Simulation summary

[r2SCAN+rVV10] pseudomorphic silver on a bare TiN (100) surface (remark: this method missed its lab check on wetting): per-atom energy of deposited monolayer 1 relative to the unstrained bulk metal (negative if the film wets the substrate) = 0.65 eV, energy per atom to add ML 2, referenced to strain-free bulk metal = -0.03 eV, energy per atom to add ML 3, referenced to strain-free bulk metal = -0.08 eV, Δγ = (EML/sub − E_sub − N E_bulk)/A = 1.17 J m⁻², mean adatom binding energy in the first ML, gas-phase atom reference (positive = bound) = 2.52 eV